Calculated properties

Within TPSS, ScRuNiIn (F-43m) is found to have a DOS within ~0.2 eV of E_F of 0.348 states/eV per atom and a mean Fermi velocity ⟨v_F⟩ of 3.705 10⁵ m/s.
Within AM05, ScAsTe (P4/nmm, #129) is found to have a DOS within ~0.2 eV of E_F of 0.349 states/eV per atom.
Al2CdBaSi (Imm2, #44) was studied in DFT-PBEsol, where its DOS within ~0.2 eV of E_F equals 0.268 states/eV per atom, its modulus of rigidity (Hill average) equals 37.75 GPa, its E_VRH equals 93.20 GPa, its Hill-averaged Poisson ratio equals 0.234, its polycrystalline longitudinal elastic wave velocity v_l equals 4.742 km/s and its polycrystalline transverse sound velocity equals 2.792 km/s.
Within HISS+SOC, LaAu2Si2 (I4/mmm) is found to have a DOS within ~0.2 eV of E_F of 0.198 states/eV per atom.
Rh2Mn2YLaP4 (C222, #21) was studied in DFT (r2SCAN), where its DOS within ~0.2 eV of E_F equals 0.418 states/eV per atom.
Zr2CoSi2 (C2/m) was studied in DFT (LDA), where its DOS within ~0.2 eV of E_F equals 0.724 states/eV per atom.
Within DFT (r2SCAN), La2PtPd (Fm-3m) is found to have a DOS within ~0.2 eV of E_F of 0.732 states/eV per atom and a mean Fermi velocity ⟨v_F⟩ of 5.456 10⁵ m/s.
CuRh4Ti5 (P4/mmm) was studied in DFT (LDA) (remark: doubtful), where its DOS within ~0.2 eV of E_F equals 1.113 states/eV per atom.